1. Ga-substituted AlN (P63mc, Al-site dopant fraction 2.78%, dopant concentration 1.3×10²¹ cm⁻³), periodic dopants in the neutral charge state, lattice vectors of the r2SCAN-relaxed undoped host, spin-orbit effects omitted: LAK on r²SCAN geometries (remark: not checked against measurements) VBM energy of the doped crystal relative to the pristine VBM, after alignment at the host cores 0.016 eV, band-unfolding weight of the VBM state 99 %, gallium character of the valence band edge 1.1 %, dopant-induced CB edge shift (host-core reference) -0.068 eV, Bloch spectral weight of the CB edge 99 %, CBM weight on Ga 3.8 %